Simulation summary

Formula & Symmetry & Method & Lowest optical-branch frequency at the BZ center (negative for an imaginary mode) [cm^-1] \\
\hline
scandium indium aluminum nitride Sc$_2$InAl$_2$N$_5$ & Immm & PET-OMat-S (machine-learned potential) & -196.9 \\
thallium gold indium chloride Tl$_2$AuInCl$_6$ & P-3m1 & MACE-MPA-0 (machine-learned potential) & -73.10 \\
Al$_2$NP & Pmc2$_1$ & r2SCAN & 149.8 \\
intermetallic La$_2$Sn & P6$_3$/mmc & r2SCAN & -54.96 \\